{"compound": "bare Cu(111) versus 4H-SiC(0001), with one OH on each top Si atom", "system": "initial uptake of tetrakis(tert-butoxo)hafnium with no inhibitor, p_precursor = 10 Pa", "method": "transition-state theory on rev-vdW-DF2//r2SCAN+rVV10 (no better than guessing on published processes)", "remark": "this method missed its lab check on sticking probabilities; first steps on ideal surfaces, not a film's selectivity; the limits are for a further step that takes 1 s or no time; this approach missed its lab check on selectivity", "lower bound on log10 of the Cu(111):hydroxylated SiC uptake-rate ratio at 250 °C": 3.1, "lower bound on log10 of the Cu(111):hydroxylated SiC uptake-rate ratio at 350 °C": 1.2, "upper limit of the base-10 logarithm of the rate of uptake on Cu(111) relative to that on hydroxylated SiC at 250 °C": 6.0, "upper limit of the base-10 logarithm of the rate of uptake on Cu(111) relative to that on hydroxylated SiC at 350 °C": 5.5}